Simulation summary

We ran RPBE//r2SCAN+rVV10 on the reaction Br* + H* → HBr(g) (recombinative desorption) at facing atoms of two dimer rows (Si-Br and Si-H) on otherwise clean Si(001)-(2×1) surface (2.36 nm² cell) (remark: r2SCAN+rVV10 missed its lab check on barriers; a spin crossing wasn't calculated; a state with two lone dangling bonds may have a lower, spin-polarized form; no saddle was found) and found that its activation barrier is 1.99 eV.

We ran RPBE//r2SCAN+rVV10 on the reaction O-AlMe2* + NH3 → O-AlMe(NH2)* + CH4 (co-reactant's ligand exchange; following O-H* + AlMe3 → O-AlMe2* + CH4; the grafted Al is bonded to one O and one OH of the surface) on α-cristobalite SiO2(101) with 4.9 single silanols per nm² (1.63 nm² cell) (remark: r2SCAN+rVV10 missed its lab check on barriers) and found that its barrier height referenced to the adsorbed state is 1.00 eV, its apparent activation energy (TS relative to the separated reactants) is 0.18 eV and its activation energy of the reverse reaction starting from the adsorbed products is 0.64 eV.

We ran HSE06-D3(BJ)//r2SCAN+rVV10 on the reaction B2H6 → B2H5* + H* on buckled-dimer p(2×2) phase of the clean Si0.5Ge0.5 (100) face (1.22 nm² cell) (remark: r2SCAN+rVV10 missed its lab check on barriers; a lower path may exist; one random arrangement of the alloy; other bonds change too) and found that its surface reaction barrier starting from the adsorbed state is 0.18 eV and its apparent barrier (transition state vs. separated reactants) is -0.32 eV.